Computed values

With r2SCAN+rVV10, we obtain for Y3GaO6(110) on a MnS(100) substrate a work of separation per unit area of 1.00 J m-2, a shortest distance across the interface of 2.13 angstrom and an interface dipole potential of -1.59 eV.

Calculations on In(101) on IrSi(011) (MnP structure) with r2SCAN+rVV10 yield an interface separation energy of 1.94 J m-2, a work of adhesion (capped at twice the metal surface energy) of 1.03 J m-2, a contact angle of 0 ° and an interface spacing of 2.08 angstrom.

With r2SCAN+rVV10, we obtain for Cd(0001) on ZrO2(−111) (baddeleyite structure) (remark: this method failed a lab check: a work of adhesion's change between two substrates) an interface separation energy of 0.55 J m-2, a work of adhesion (capped at twice the metal surface energy) of 0.55 J m-2 and a contact angle of 78 °.

Calculations on Pm-3n W(110) on Pm-3m Ti3AlN(110) with r2SCAN+rVV10 yield a work of separation per unit area of 5.38 J m-2, a shortest distance across the interface of 2.56 angstrom and a contact potential difference Φ(W) − Φ(Ti3AlN) of 1.27 eV.

Calculations on MgAl2Se4(0001) on an InGaO3(0001) substrate with r2SCAN+rVV10 yield a work of separation per unit area of 0.24 J m-2, a shortest distance across the interface of 3.19 angstrom and an interface dipole potential of -0.23 eV.

With r2SCAN+rVV10, we obtain for Ni(001) on CaO(001) (rock salt structure) (remark: this method failed a lab check: a work of adhesion's change between two substrates) an interface separation energy of 1.14 J m-2, a work of adhesion (capped at twice the metal surface energy) of 1.14 J m-2 and a contact angle of 127 °. When Ni on CaO is measured, the work of adhesion is 0.697 J/m² (liquid metal, sessile drop).

With r2SCAN+rVV10, we obtain for Sb(0001)/B-terminated TiB2(0001) an interface separation energy of 1.48 J m-2, a contact angle of 0 ° and an interface spacing of 2.19 angstrom.

With r2SCAN+rVV10, we obtain for trigonal Si3N4(10-10) on a SrMg2Bi2(10-11) substrate a work of separation per unit area of 1.81 J m-2, a shortest distance across the interface of 2.05 angstrom and an interface dipole potential of 0.43 eV.

Calculations on Pnma Ru4Si3(001) on R32 Ni3S2(10-11) with r2SCAN+rVV10 yield a work of separation per unit area of 2.54 J m-2, a shortest distance across the interface of 2.26 angstrom and a contact potential difference Φ(Ru4Si3) − Φ(Ni3S2) of -0.14 eV.

Calculations on NaYS2(10-14) on a CaTe(100) substrate with r2SCAN+rVV10 yield a work of separation per unit area of 0.37 J m-2, a shortest distance across the interface of 2.89 angstrom and an interface dipole potential of -0.06 eV.

Calculations on P63mc AlN(10-10) on Fm-3m CaTe(100) with r2SCAN+rVV10 yield a work of separation per unit area of 0.75 J m-2, a shortest distance across the interface of 2.47 angstrom and an interface dipole potential of 0.47 eV.

Calculations on P4/nmm TaMoN(001) on I4/mcm Zr2Ni(101) with r2SCAN+rVV10 yield a work of separation per unit area of 3.17 J m-2, a shortest distance across the interface of 2.11 angstrom and a contact potential difference Φ(TaMoN) − Φ(Zr2Ni) of -0.66 eV.